Crystal, Space group, Case, Functional, Remark, Result
HfZrO4, Pc, "Y on Zr's site next to Y on Zr's site, an ordered alloy, in its lowest form at each charge", r2SCAN meta-GGA, the pair may not be bound; its two charges lie on unlike sites or axes; not checked against measurements, "transition level (0/2−) above Ev 0.20 eV; pressure coefficient of the energy separation from the VBM up to the (0/-2) level -9 meV/GPa; pressure coefficient of the (0/-2) transition level relative to the conduction band, as depth below the CBM 22 meV/GPa"
gallium arsenide, -, "As_{i}, net magnetization 1 μB (q = 0), 0 μB (q = -1), metastable geometry for q = 0", HISS, this method missed its lab check, acceptor level (0/−) above Ev 1.09 eV; acceptor level (0/−) below Ec 0.63 eV
monoclinic ZrO2, P21/c, "Ni on Zr's site, net spin 1 μB at charge +1 and 2 μB at charge 0", r2SCAN meta-GGA, the same atoms are lower as another defect; the spin is unsure; the host itself traps this carrier about as well; this method missed its lab check, donor level (+/0) above Ev 0.60 eV; donor level (+/0) below Ec 3.56 eV
Al7BN8, Cm, "Cd_{Al}, chemically ordered alloy, 4b site, 4 N neighbors, mean bond length 1.90 Å", DD-RSH-CAM, this method missed its lab check, triple donor level (3+/2+) above Ev 0.70 eV; triple donor level (3+/2+) below Ec 5.19 eV